When La$_2$Rh$_2$Zn [P4/mbm] is calculated with DFT (r2SCAN), the DOS at the Fermi level is 0.63 per eV per atom. When BaFe8As4 [I4/m] is calculated with DFT (r2SCAN), the DOS at the Fermi level is 0.44 per eV per atom. We ran DFT (r2SCAN) on YMgNi$_{10}$ [Pmmm] and found that its DOS at the Fermi level is 0.79 per eV per atom. When ZrNb3S6 [P6322] is calculated with DFT (r2SCAN), the DOS at the Fermi level is 0.088 per eV per atom.